Calculated properties

Compound, Symmetry, Functional, Result
Co₂P₂O₇, No. 2, r²SCAN+U, elastic stiffness constant C45 -6.4 GPa; elastic stiffness constant C46 -6.3 GPa; elastic stiffness constant C56 -13.7 GPa
CaSnS₂O₈, No. 164, r²SCAN, elastic stiffness constant C11 96.9 GPa; elastic stiffness constant C12 51.8 GPa; elastic stiffness constant C13 47.0 GPa; elastic stiffness constant C33 102 GPa; elastic stiffness constant C44 21.3 GPa; elastic stiffness constant C14 15.7 GPa
Mn-Pd-Pt compound MnPd₂Pt₉, No. 123, r²SCAN, elastic stiffness constant C11 305 GPa; elastic stiffness constant C12 216 GPa; elastic stiffness constant C13 206 GPa; elastic stiffness constant C33 305 GPa; elastic stiffness constant C44 89.7 GPa; elastic stiffness constant C66 102 GPa
Ca2Al3O5(OH)3, Cmce, r²SCAN, elastic stiffness constant C44 54.3 GPa; elastic stiffness constant C55 44.4 GPa; elastic stiffness constant C66 49.6 GPa
AgMoS₂O₈, No. 12, r²SCAN+U, elastic stiffness constant C44 24.6 GPa; elastic stiffness constant C55 17.3 GPa; elastic stiffness constant C66 23.8 GPa; elastic stiffness constant C15 -13.8 GPa; elastic stiffness constant C25 -21.2 GPa; elastic stiffness constant C35 -17.8 GPa
rubidium carbide Rb₂C₂, No. 62, r²SCAN, elastic stiffness constant C11 27.3 GPa; elastic stiffness constant C12 12.8 GPa; elastic stiffness constant C13 17.5 GPa; elastic stiffness constant C22 31.1 GPa; elastic stiffness constant C23 14.5 GPa; elastic stiffness constant C33 29.8 GPa
La-Mg-Pd-Pt compound La₂Mg₄PdPt, No. 38, r²SCAN, elastic stiffness constant C44 23.1 GPa; elastic stiffness constant C55 32.7 GPa; elastic stiffness constant C66 47.3 GPa
Tm-Hg compound TmHg, No. 221, r²SCAN, elastic stiffness constant C11 107 GPa; elastic stiffness constant C12 65.8 GPa; elastic stiffness constant C44 43.7 GPa
calcium iridium zinc silicide CaIr₂ZnSi, No. 129, r²SCAN, elastic stiffness constant C11 225 GPa; elastic stiffness constant C12 101 GPa; elastic stiffness constant C13 123 GPa; elastic stiffness constant C33 220 GPa; elastic stiffness constant C44 54.7 GPa; elastic stiffness constant C66 82.1 GPa
calcium tungsten oxide Ca₂W₃O₈, No. 8, r²SCAN+U, elastic stiffness constant C44 74.1 GPa; elastic stiffness constant C55 64.6 GPa; elastic stiffness constant C66 30.4 GPa; elastic stiffness constant C15 11.3 GPa; elastic stiffness constant C25 -9.3 GPa; elastic stiffness constant C35 -29.5 GPa
barium gold antimonide BaAuSb₃, No. 11, r²SCAN+rVV10, elastic stiffness constant C46 2.5 GPa
tin vanadium oxide SnVO₄, No. 65, r²SCAN+U, elastic stiffness constant C11 492 GPa; elastic stiffness constant C12 25.0 GPa; elastic stiffness constant C13 185 GPa; elastic stiffness constant C22 462 GPa; elastic stiffness constant C23 151 GPa; elastic stiffness constant C33 452 GPa